Computed values

Compound  Space group  Functional  Smallest principal effective mass of holes [mₑ]  m$_h$* along the heaviest direction [mₑ]  VB1–VB2 splitting at the VBM [eV]  Smallest splitting between the lowest and next conduction bands near the conduction band minimum [eV]  Smallest energy separation to the next band among states near the valence band maximum [eV]  r2SCAN mean effective mass m* of the heavier carrier type [mₑ]
InGaTe$_2$  R3m, rhombohedral  a calculation of effective masses (r2SCAN on HSE06+D3's structure, without spin-orbit coupling)  0.09  0.83  1.06  1.36  0.97  0.24
dicesium oxide  P$\bar{3}$m1, trigonal  a calculation of effective masses (r2SCAN on HSE06+D3's structure, without spin-orbit coupling)  1.18  1.82  0.45  1.80  0.19  1.54